formula & space group & system & functional & result \\
\hline
NiAgCu$_{3}$ & Imm2, orthorhombic & biaxial ε$_{∥}$ = +1.5%, (001) plane & r²SCAN & longest Ag bond length in the first coordination shell 2.799 Å \\
Au$_{6}$LiAg & Cmmm, orthorhombic & [010] axis strained uniaxially by +0.75% & r²SCAN & longest Ag bond length in the first coordination shell 2.912 Å; mean transverse normal strain -0.326 % \\
PdPt$_{5}$Ag$_{2}$ & Immm, orthorhombic & [001] axis strained uniaxially by -1.6% & r²SCAN & longest Ag bond length in the first coordination shell 2.806 Å; mean transverse normal strain 0.622 % \\
Au$_{3}$Ag$_{2}$ & C2/m, monoclinic & under 2 GPa & r²SCAN & longest Ag bond length in the first coordination shell 2.908 Å; relative volume variation -1.451 % \\
BeAg2GeTe3Se & P1 & -1.5% biaxial strain in the (001) plane & HSE & longest Ag bond length in the first coordination shell 2.794 Å; strain along the (001) plane normal 1.949 % \\
Nb$_{6}$Cu$_{3}$Ag & Amm2, orthorhombic & - & r²SCAN & longest Ag bond length in the first coordination shell 3.316 Å \\
AgHS & Aem2, orthorhombic & biaxial ε$_{∥}$ = +1.5%, (100) plane & HSE06+D3 & longest Ag bond length in the first coordination shell 2.371 Å; strain along the (100) plane normal -2.251 % \\
Pt$_{2}$AgAu & P2/m, monoclinic & biaxial ε$_{∥}$ = +2%, (001) plane & r²SCAN & longest Ag bond length in the first coordination shell 2.862 Å; strain along the (001) plane normal -2.008 % \\
KNaAg2C4N4 & P2/m & at 6 GPa & GGA-PBEsol & longest Ag bond length in the first coordination shell 2.006 Å; relative volume variation -27.45 % \\
CaAg2 & Imma & - & r²SCAN & longest Ag bond length in the first coordination shell 3.436 Å \\
Pd$_{5}$Ag$_{3}$ & Cmmm, orthorhombic & [010] axis strained uniaxially by +0.8% & r²SCAN & longest Ag bond length in the first coordination shell 2.853 Å; mean transverse normal strain -0.323 % \\
Ag2Ga2S3Te & C2 & -1.5% biaxial strain in the (010) plane & HSE & longest Ag bond length in the first coordination shell 2.773 Å; strain along the (010) plane normal 1.938 % \\